{"compound": "SiH2Cl2 on GaN(0001) with the top Ga atoms 75% OH- and 25% H2O-covered", "system": "coverage 0.95 per nm², reacted: split into SiOH3Cl (with OH from the surface, unbound) and Cl (on Ga), 1 Si-Cl bond opened", "method": "r²SCAN+rVV10", "remark": "not checked against measurements; the slab has an unscreened polarization field; the surface is metastable, as it has a lower form; other products may be lower", "adsorption energy with surface reaction, referenced to the gas-phase molecule (exothermic negative) [eV]": -1.18}
{"compound": "1,3-dimethylimidazol-2-ylidene adsorbed on amorphous SiO2 with 4.1 OH per nm²", "system": "coverage 0.69 per nm², reacted: C5H9N2 (with H from the surface, unbound)", "method": "ωB97M-V//r²SCAN+rVV10", "remark": "the same calculation in r2SCAN+rVV10 missed its lab check; one small patch, and a learned potential made the glass; the surface is metastable, as it has a lower form; other products may be lower", "adsorption energy with surface reaction, referenced to the gas-phase molecule (exothermic negative) [eV]": -2.14}
{"compound": "GaMe3 adsorbed on Si(100)-(2×1), with one Cl on each dimer atom", "system": "coverage 0.85 per nm², reacted: split into GaC2H6Cl (with Cl from the surface, unbound) and CH3 (on Si), 1 Ga-C bond opened", "method": "r²SCAN+rVV10", "remark": "not checked against measurements; other products may be lower", "adsorption energy with surface reaction, referenced to the gas-phase molecule (exothermic negative) [eV]": -1.19}
{"compound": "O3/m-HfO2(001) (clean surface)", "system": "coverage 0.95 per nm², reacted: split into O2 (on Hf) and O (on Hf and O), 1 O-O bond opened", "method": "r²SCAN+rVV10", "remark": "the surface is metastable, as it has a lower form; other products may be lower", "adsorption energy with surface reaction, referenced to the gas-phase molecule (exothermic negative) [eV]": -1.97}
{"compound": "HF/Nb(110), clean surface", "system": "coverage 0.81 per nm², reacted: split into F (on Nb) and H (on Nb), 1 F-H bond opened", "method": "RPBE", "remark": "the same calculation in r2SCAN+rVV10 missed its lab check; other products may be lower", "adsorption energy with surface reaction, referenced to the gas-phase molecule (exothermic negative) [eV]": -2.45}
{"compound": "SiHMe3 adsorbed on Mo(110), with half a layer of O in threefold hollows (2×1)", "system": "coverage 0.89 per nm², reacted: split into SiC3H9 (on O) and H (on Mo), 1 Si-H bond opened", "method": "vdW-DF2", "remark": "not checked against measurements; other products may be lower", "adsorption energy with surface reaction, referenced to the gas-phase molecule (exothermic negative) [eV]": -1.27}
{"compound": "SnCl4 on p(2×2)-O/Ru(0001), 0.25 ML O in hcp hollows", "system": "coverage 0.99 per nm², reacted: split into SnCl3 (on O and Ru) and Cl (on Ru), 1 Sn-Cl bond opened", "method": "rev-vdW-DF2", "remark": "not checked against measurements", "adsorption energy with surface reaction, referenced to the gas-phase molecule (exothermic negative) [eV]": -3.78}
{"compound": "HI on Ir(111) bearing a (2×2) quarter layer of O at fcc sites", "system": "coverage 0.98 per nm², reacted: split into I (on Ir) and H (on O), 1 I-H bond opened", "method": "RPBE", "remark": "not checked against measurements; other products may be lower", "adsorption energy with surface reaction, referenced to the gas-phase molecule (exothermic negative) [eV]": -1.32}
{"compound": "SiCl4 adsorbed on fluorinated bixbyite In2O3(111) with 10.1 F per nm²", "system": "coverage 0.56 per nm², reacted: split into SiFCl2 (with F from the surface, on In and O) and 2 × Cl (on In), 2 Si-Cl bonds opened", "method": "ωB97M-V//r²SCAN+rVV10", "remark": "not checked against measurements; one of several forms of this termination; other products may be lower", "adsorption energy with surface reaction, referenced to the gas-phase molecule (exothermic negative) [eV]": -2.30}
{"compound": "SiMe3(NHSiMe3) adsorbed on bare cubic TaN(100), distorted", "system": "coverage 0.65 per nm², reacted: split into SiC3H10N (on Ta) and SiC3H9 (on Ta), 1 Si-N bond opened", "method": "r²SCAN+rVV10", "remark": "this method missed its lab check; the thin slab distorts; the surface is metastable, as it has a lower form; other products may be lower", "adsorption energy with surface reaction, referenced to the gas-phase molecule (exothermic negative) [eV]": -1.99}
{"compound": "BuSH adsorbed on bare RuAl(110)", "system": "coverage 1.00 per nm², reacted: split into C4H9S (on Ru) and H (on Ru), 1 S-H bond opened", "method": "r²SCAN+rVV10", "remark": "this method missed its lab check; other products may be lower", "adsorption energy with surface reaction, referenced to the gas-phase molecule (exothermic negative) [eV]": -3.36}
{"compound": "ZrCp(NMe2)3 adsorbed on bare Ti(0001)", "system": "coverage 0.84 per nm², reacted: split into ZrC9H15N2 (on Ti), 4 × H (on Ti) and C2H4N (on Ti), 1 Zr-N and 4 C-H bonds opened", "method": "r²SCAN+rVV10", "remark": "this method missed its lab check; the slab's magnetism is unchecked; the slab's magnetism is probably much exaggerated; other products may be lower", "adsorption energy with surface reaction, referenced to the gas-phase molecule (exothermic negative) [eV]": -9.70}